First-principles data

Formula, Space group, Method, ⟨d⟩ from the In site to its 20 NNs [Å]
Al2 In1 Zn4, C2/m, DFT-PBEsol, 3.290